formula, symmetry, functional, remark, result
SrMgRhSn2, No. 129, DFT (r2SCAN), -, plasma energy ħω_p 4.26 eV; r.m.s. Fermi speed 6.42 ×10⁵ m/s; figure of merit ρ0λ 17.7 ×10⁻¹⁶ Ω m²; lowest free-carrier plasma energy 3.32 eV; largest principal plasma frequency 4.67 eV; resistivity–mean free path product along the best axis 14.9 ×10⁻¹⁶ Ω m²
VCrGa, No. 12, DFT (r2SCAN), -, electron occupation of the 3d subshell per vanadium atom 3.9; centre of gravity of the occupied V 3d states with respect to the Fermi energy -1.42 eV; electron occupation of the 3d subshell per chromium atom 5.2; centre of gravity of the occupied Cr 3d states with respect to the Fermi energy -1.74 eV; electron occupation of the 4s subshell per gallium atom 1.1; centre of gravity of the occupied Ga 4s states with respect to the Fermi energy -7.35 eV
KMg4Bi3, No. 123, r2SCAN+rVV10 shifted to the HSE06 gap, -, refractive index at 589 nm (E ⊥ c) 4.12; index of refraction along c at a wavelength of 589 nm 4.73
Hf4PtAl, No. 97, DFT (r2SCAN), -, interband contribution to ε2 at 0.5 eV 84; interband contribution to ε2 at 0.75 eV 82; interband contribution to ε2 at 1 eV 60; interband contribution to ε2 at 1.25 eV 37; interband contribution to ε2 at 1.5 eV 29; interband contribution to ε2 at 2 eV 17
Y4Rh3Ir, No. 123, DFT (r2SCAN), -, elastic stiffness constant C11 174 GPa; elastic stiffness constant C12 89.1 GPa; elastic stiffness constant C13 101 GPa; elastic stiffness constant C33 166 GPa; elastic stiffness constant C44 41.8 GPa; elastic stiffness constant C66 32.1 GPa
Ca2GaSi, No. 11, DFT (r2SCAN), -, "CIELAB lightness L* 72; redness (a*) 0.00; CIELAB b* 4; CIE 1976 a,b chroma 4"
V2Co9Pd, No. 123, DFT (r2SCAN), -, plasma energy ħω_p 3.64 eV; r.m.s. Fermi speed 2.58 ×10⁵ m/s; figure of merit ρ0λ 11.2 ×10⁻¹⁶ Ω m²; lowest free-carrier plasma energy 3.17 eV; largest principal plasma frequency 3.85 eV; resistivity–mean free path product along the best axis 9.90 ×10⁻¹⁶ Ω m²
TmCo4B, No. 191, DFT (r2SCAN), "metallic, and in good metals electrons carry most of the heat", bulk modulus divided by modulus of rigidity 2.19; longitudinal wave velocity 5.42 km/s; shear wave velocity 2.89 km/s; vm 3.23 km/s; Debye temperature (ΘD) 419 K; minimum lattice thermal conductivity κ_min 1.2 W/m·K